formula & space group & method & remark & net spin moment [μB/atom] \\
\hline
Pd6IrCo2 & P-3m1 & r2SCAN & the magnetic order is undecided & 0.00 \\
Pb2TeI2 & R-3m & rev-vdW-DF2 & - & 0.00 \\
Be2ZnN2 & P-3m1 & r2SCAN & - & 0.00 \\
W2RbO6 & Cmmm & r2SCAN & - & 0.00 \\
Al3NaAs2Te2 & P-4m2 & r2SCAN+rVV10 & - & 0.00 \\
Fe16Rb4GeAsTe14 & Cm & r2SCAN & the magnetic order is undecided & 0.03 \\
Be2B2O5 & Cmc21 & HSE06 & - & 0.00 \\
Sn4CuPt3 & P-3m1 & r2SCAN & - & 0.00 \\
Tc2Ti15Ca15O48 & P1 & r2SCAN & the magnetic order is undecided & 0.03 \\
Bi4Se3S3 & Pmc21 & r2SCAN+rVV10 & - & 0.00 \\
Ni5Ac & P6/mmm & r2SCAN & - & 0.31 \\
WNb6Ti30N39 & P-31m & r2SCAN & - & 0.00 \\
MnNiF4 & P21/c & r2SCAN+U & - & 0.50 \\
OsAs4 & P21/c & r2SCAN+rVV10 & - & 0.00 \\
rock salt cadmium(II) telluride & Fm-3m & r2SCAN+rVV10 & - & 0.00 \\
dinickel nitride & P42/mnm & r2SCAN & - & 0.00 \\